Task: estimate the HSE06 result for C on O's site next to Ga on Al's site in α-Al2O3 in R-3c (charge -1, spin 1/2, about C1 symmetry, nucleus: O with 4 Al at 1.86 to 1.96 Å, 2.7 Å from the atom with the most spin, mean of 2 alike).
Answer: smallest-magnitude principal value of the ¹⁷O hyperfine tensor -24.5 MHz, ¹⁷O A-tensor eigenvalue of intermediate magnitude -24.6 MHz, ¹⁷O HFC principal value Aii (greatest in magnitude) -42.5 MHz and core-polarisation term of the isotropic ¹⁷O HFCC 4.31 MHz

Q: What does HSE06 give for an oxygen self-interstitial adjacent to a substitutional sulfur impurity at the oxygen site (O(i)–S(O)) in alpha-quartz SiO2 in P3221, trigonal (charge -1, spin 1/2, about C1 symmetry, nucleus: O with 2 Si at 1.59 to 1.77 Å, part of the defect, 2.4 Å from the atom with the most spin) (remark: this charge is never the stable one)?
A: The smallest-magnitude principal value of the ¹⁷O hyperfine tensor is -8.17 MHz, the ¹⁷O A-tensor eigenvalue of intermediate magnitude is -8.44 MHz, the ¹⁷O HFC principal value Aii (greatest in magnitude) is -105 MHz and the core-polarisation term of the isotropic ¹⁷O HFCC is 27.2 MHz.

Q: What does HSE06 give for an oxygen self-interstitial adjacent to a substitutional silicon impurity at the hafnium site (O(i)–Si(Hf)) in ordered Hf0.5Zr0.5O2 in Pc, monoclinic (polar orthorhombic phase, Hf and Zr in alternate (001) planes, charge +1, spin 1/2, about C1 symmetry, nucleus: O with 1 Si at 1.80 Å, 2 Zr at 2.12 to 2.79 Å and 1 Hf at 2.31 Å, 2.49 Å from the atom with the most spin) (remark: this charge is never the stable one)?
A: The smallest-magnitude principal value of the ¹⁷O hyperfine tensor is -1.28 MHz, the ¹⁷O A-tensor eigenvalue of intermediate magnitude is -1.46 MHz, the ¹⁷O HFC principal value Aii (greatest in magnitude) is -11.1 MHz and the core-polarisation term of the isotropic ¹⁷O HFCC is 2.38 MHz.

Q: What does HSE06 give for Al on Zr's site next to N on O's site in monoclinic ZrO2 in P21/c (charge +3, spin 1/2, on the O site with 3 Zr at a mean 2.09 Å, about C1 symmetry, nucleus: O with 1 N at 1.30 Å and 2 Zr at 2.18 to 2.40 Å, 1.3 Å from the atom with the most spin)?
A: The smallest-magnitude principal value of the ¹⁷O hyperfine tensor is 16.3 MHz, the ¹⁷O A-tensor eigenvalue of intermediate magnitude is 18.5 MHz, the ¹⁷O HFC principal value Aii (greatest in magnitude) is -110 MHz and the core-polarisation term of the isotropic ¹⁷O HFCC is 33.6 MHz.

Q: What does HSE06 give for Si on Hf's site next to Si on Hf's site in HfO2 in Pca21 (charge +1, spin 1/2, about C1 symmetry, nucleus: O with 1 Si at 1.65 Å and 2 Hf at 2.17 to 2.31 Å, 2.53 Å from the atom with the most spin) (remark: a lower, rearranged state exists; the electron may be partly the host's own)?
A: The smallest-magnitude principal value of the ¹⁷O hyperfine tensor is -6.06 MHz, the ¹⁷O A-tensor eigenvalue of intermediate magnitude is -6.36 MHz, the ¹⁷O HFC principal value Aii (greatest in magnitude) is -39.9 MHz and the core-polarisation term of the isotropic ¹⁷O HFCC is 9.10 MHz.

Task: estimate the HSE06 result for Rh on Ga's site in β-Ga2O3 in C2/m (charge +2, spin 1, on the Ga site with 6 O at a mean 2.00 Å, about Cs symmetry, nucleus: O with 1 Rh at 1.91 Å and 2 Ga at 1.91 to 2.05 Å, 1.91 Å from the atom with the most spin, mean of 2 alike).
Answer: smallest-magnitude principal value of the ¹⁷O hyperfine tensor 6.85 MHz, ¹⁷O A-tensor eigenvalue of intermediate magnitude 7.67 MHz, ¹⁷O HFC principal value Aii (greatest in magnitude) -55.9 MHz and core-polarisation term of the isotropic ¹⁷O HFCC 17.4 MHz